rev-vdW-DF2//r²SCAN+rVV10 run on β-Si3N4(0001) with 6.0 Cl and 6.0 NH per nm², etch step (*N)2(*NH)SiCl + HF(g) → (*N)(*NH)SiClF + *NH (HF breaking the Si-N back bond (to *N)), 1.50 nm² cell (remark: r2SCAN+rVV10 missed its lab check on barriers; a higher saddle may lie on the way) finished: activation energy from the adsorbed state = 1.55 eV, TS energy relative to isolated reactants = 1.40 eV, reverse barrier height = 1.27 eV
rev-vdW-DF2//r²SCAN+rVV10 run on α-quartz SiO2(0001), fully dehydroxylated, Si–O–Si bridged, etch step (*O)2SiF2 + HF(g) + NH3(g) → (*O)SiF3 + *OH + NH3(g) (HF breaking the Si-O back bond, with NH3 as the proton's relay; once the site has reacted with 2 HF), 1.44 nm² cell (remark: r2SCAN+rVV10 missed its lab check on barriers; a barrierless path may exist; a higher saddle may lie on the way; the saddle covers only a later part of the step) finished: activation energy relative to the start of the reaction path = 0.32 eV, TS energy relative to isolated reactants = -1.03 eV
HSE06-D3(BJ)//r²SCAN+rVV10 run on bare GaSb(110), reaction AsH3(g) → AsH2* + H* (dissociative adsorption; AsH2 goes to the Ga atom and H to the Sb atom) at two bonded surface atoms (bare Ga and bare Sb), 1.58 nm² cell (remark: r2SCAN+rVV10 missed its lab check on barriers) finished: activation energy from the adsorbed state = 1.15 eV, E_TS relative to separated reactants = 0.33 eV, activation energy of the reverse reaction = 0.71 eV
HSE06-D3(BJ)//r²SCAN+rVV10 run on bare p(2×2) reconstruction of Ge(100), dimers buckled, reaction N2H4 → NHNH2* + H* (dissociative adsorption), 1.28 nm² cell (remark: r2SCAN+rVV10 missed its lab check on barriers) finished: activation energy from the adsorbed state = 1.39 eV, E_TS relative to separated reactants = 0.02 eV, activation energy of the reverse reaction = 0.90 eV